DFT results

| Formula | Symmetry | System | Functional | Result |
|---|---|---|---|---|
| GaInCuAgTe$_4$ | I$\bar{4}$ | Cu-site vacancy, growth conditions giving the lowest defect formation energy | r2SCAN+rVV10 with HSE06 band edges | formation energy with Fermi level at valence band top (charge 0) 0.29 eV; formation energy with Fermi level at valence band top (charge -1) 0.32 eV |
| Y$_4$CON$_2$(0 0 1) surface | I4/mmm | terminated by Y$_2$N$_2$ over Y$_2$CO and, on the other side, terminated by Y$_2$CO over Y$_2$N$_2$ | DFT (r2SCAN) | mean surface energy 1.10 J/m²; mean tensile surface stress averaged over directions 2.4 N/m |